{"compound": "BaLaPtTe3", "space_group": "Cmcm", "method": "r2SCAN+rVV10", "width of hyperbolic range [eV]": 0.00, "mean interband ε2 from 800 to 2500 nm": 6.5}
{"compound": "PtFeV₂N", "space_group": "P4/mmm, no. 123", "method": "DFT-r2SCAN", "width of hyperbolic range [eV]": 0.00, "mean interband ε2 from 800 to 2500 nm": 45}